Formula & Symmetry & Functional & Effective mass of electrons [mₑ] \\
\hline
LaAl$_2$GaN$_4$ & Pmm2, #25 & r²SCAN & 0.43 \\
MgCdSi$_2$P$_4$ & I$\bar{4}$, #82 & LDA & 0.41 \\
CsCuC2 & P4/mmm & PBEsol & 0.44 \\
NaKSeS & P3m1 & PBEsol & 0.23 \\
SrMgPO$_4$F & C2/c, #15 & HSE06 & 0.46 \\
Be$_2$TeO & Cm, #8 & HLE17 & 0.84 \\
Rb2Na2HfTe4 & C222 & r²SCAN & 1.21 \\
ZnLi$_2$SiS$_4$ & Pmn2$_1$, #31 & r²SCAN & 0.31 \\
Rb$_2$CdZn$_2$O$_4$ & C2/m, #12 & PBEsol & 0.31 \\
MgTl$_2$SnS$_4$ & I$\bar{4}$2m, #121 & rev-vdW-DF2 & 0.36 \\
BaO$_4$Br$_2$ & Ccce, #68 & rVV10 & 0.64 \\
RbCdP & P6$_3$/mmc, #194 & r²SCAN & 0.08 \\